Computed values

When an N dangling bond (backed by three Ga) near the interface of Al2O3 on GaN(0001) (1.0 Å into the GaN from interface 2, the N face, (000-1), of GaN against Al2O3, total charge 0, reaction: N• + H2 → N-H + H) is calculated with HISS (remark: one path at one site in one model; the start is hardly a minimum; not checked against measurements), the forward reaction barrier is 0.02 eV and the E_FS − E_IS is -0.49 eV.
When Al interstitial in hydrogenated amorphous silicon carbonitride (a-SiCN:H, 39 at.% H) (for q = +3, averaged over cells with only the lowest-energy site of each counted) is calculated with DFT (r2SCAN) (remark: this method missed its lab check; the glass is a bond-switching model), the distance from Al to its nearest neighbor is 1.75 Å.
We ran r2SCAN+rVV10//rev-vdW-DF2 on SiBrI surface species on a NbSi2(10-12) slab with silicon termination (remark: the same calculation in rev-vdW-DF2 missed its lab check; some starts fell apart, so it may be short-lived) and found that its ΔE_form (ref. HBr(g), SiH4(g), HI(g), H2(g)) is -2.42 eV.
We ran ωB97M(2)//PBE0-D3(BJ) on the gas-phase reaction AlBrI2 → AlBrI + I (remark: not checked against measurements) and found that its heat of reaction, ΔH, at 298 K is 326.8 kJ/mol.
When the gas-phase dissociation InMe2(O2CH)⁺ → InMe(O2CH) + CH3⁺ is calculated with ωB97M-V//ωB97X-D3(BJ) (remark: not checked against measurements), the dissociation energy D_0 is 3.68 eV.
We ran transition-state theory on rev-vdW-DF2//r2SCAN+rVV10 on (cyclopentadienyl)tris(dimethylamido)zirconium adsorbed on a-HfO2 with an OH site density of 6.7 sites/nm² (surface cell area 1.19 nm², p = 10 Pa) (remark: not checked against measurements; includes a rearrangement of the surface; one patch of a glass that a learned potential made) and found that its log10(equilibrium coverage) of the molecularly adsorbed species at 250 °C, as a fraction of sites and with reactions neglected is -5.5.
When an O atom (neighbours Ga at 1.86 Å (which has 5 O), Ga at 1.88 Å (6 O), In at 2.07 Å (4 O); 3.52 Å from the defect) at an O vacancy (charge 0; the missing O was bonded to 1 In and 3 Ga; nearest metals In at 1.5 Å, Ga at 1.6 Å, Ga at 2.7 Å, Ga at 2.7 Å and Ga at 3.1 Å) in amorphous In-Ga oxide (In:Ga = 1:1) is calculated with DFT (r2SCAN) (remark: such values missed their lab check; a learned potential made the glass; includes a lasting rearrangement of the glass), the ¹⁷O quadrupolar coupling constant C_Q is 4.22 MHz and the quadrupolar asymmetry parameter η_Q is 0.35.
When polar orthorhombic (Pca21) ZrO2 with Y on 3.12% of the cation sites and Ta on 3.12% of the cation sites (stress-free, one quasi-random Zr30YTaO64 cell) is calculated with r2SCAN+rVV10, the effective coordination number (ECN) of O is 3.4 and the mean bond length around O is 2.143 Å.
We ran DFT (LDA) on o-HfO2:Zr (Pca2₁, 50% of cations) with the dopants filling successive neighbouring cation planes stacked along [010] (mechanically free, Hf16Zr16O64 cell, homogeneous polarization reversal along the pathway through the tetragonal polymorph) (remark: the same calculation in r2SCAN+rVV10 missed its lab check; real films switch at far lower fields) and found that its intrinsic coercive field from the maximum slope of the switching path, forward is 14.9 MV/cm and its E_c,int from the path's maximum slope, backward direction is 14.9 MV/cm.
We ran r2SCAN-D4//PBE0-D3(BJ) on the gas-phase reaction Zr(MeCp)(NEtMe)3 → Zr(MeCp)(NEtMe)2 + NEtMe (remark: not checked against measurements) and found that its reaction enthalpy for bond cleavage at 298 K is 321.3 kJ/mol.
We ran r2SCAN+rVV10 on the reaction Si* + F* + SiH4(g) → SiH* + SiH3F(g) at a top Si atom (originally bonded to 3 O and 1 F) on α-cristobalite SiO2(101) with 4.9 F per nm² (1.63 nm² cell) (remark: not checked against measurements) and found that its reaction energy of ligand uptake is 0.30 eV.
We ran LAK on r2SCAN geometries on a Zn atom (bonded to 3 O; to 4 O without the defect; 2.15 Å from the defect) at an O vacancy holding one H (charge -1; as H on metal; the missing O was bonded to 2 In and 1 Ga; nearest metals Zn at 1.5 Å, In at 1.9 Å, Zn at 2.1 Å, Zn at 2.6 Å and Ga at 3.0 Å) in a-InGaZnO4 model prepared by cooling at 270 K/ps (remark: such values missed their lab check; a learned potential made the glass; metals trap two of the electrons, and in HSE06 such forms are almost never as stable as charge +1; includes a lasting rearrangement of the glass; the sign means little, as η is near 1) and found that its QCC C_Q for Zn-67 is 46.5 MHz.
We ran rev-vdW-DF2 on inward transport of sulfur atoms at the (0001)-oriented ruthenium surface (1.7 S atoms/nm², from its most stable site on the surface to that 2.15 to 4.3 Å deep) (remark: not checked against measurements; the saddle leads to a state with a displaced host atom) and found that its ν_0(300 °C) is 2.7e+12 s⁻¹.
When the F-43m GaAs host with silicon incorporated at 3.7% of the gallium lattice positions (8.1×10²⁰ cm⁻³) (neutral dopants in a periodic supercell, lattice constants fixed at the undoped r2SCAN values, -43m site symmetry) is calculated with DFT (r2SCAN) (remark: not checked against measurements), the average bond length around Si is 2.405 Å, the Si offset from the regular lattice position is 0.00 Å and the mean NN distance d_NN of the replaced atom (undoped host) is 2.454 Å.
We ran RPBE ΔSCF on r2SCAN+rVV10 geometries on a B atom (bonded to 4 H and B) of intact adsorbed B2H6 on clean RuAl(110) (adsorption density 1.00 nm⁻²) (remark: not checked against measurements; at best metastable, as a reacted form is lower; a charge-transfer final state, so the main line may lie higher) and found that its B 1s XPS chemical shift vs. B bonded to 4 H and B in B2H6 vapor with the adsorbate-free substrate's work function added is -2.69 eV.
We ran harmonic transition-state theory on rev-vdW-DF2 on the reaction CH3CH2CHC* → CH3CHCHC* + H* on Al-terminated γ-TiAl(110) (remark: this method missed its lab check on barriers) and found that its log10 of the forward rate coefficient in s⁻¹ at 200 °C is 3.6, its log10 of the forward rate coefficient in s⁻¹ at 300 °C is 5.2, its log10 of the forward rate coefficient in s⁻¹ at 400 °C is 6.4 and its log10 of the backward rate constant in site⁻¹ s⁻¹ at 300 °C and unit coverages is 3.0.